Calculated properties

insertion ScBr3(g) + SiF2(g) → Sc(SiBrF2)Br2(g) by ωB97M-V on a saddle from the learned potential OrbMol-v2 (remark: not checked against measurements; DFT didn't confirm this saddle) → transition-state electronic energy relative to the separated reactants (singlet path, step 2 of 2) -87.3 kJ/mol
gas-phase silyl group transfer between RuCl4 and Si2Cl6 producing Ru(SiCl3)Cl3 and SiCl4 by PBE0-D3(BJ) on a saddle from the learned potential OrbMol-v2 (remark: not checked against measurements; DFT didn't confirm this saddle; a ground state's spin is unsure) → transition-state electronic energy relative to the separated reactants (singlet path) 86.1 kJ/mol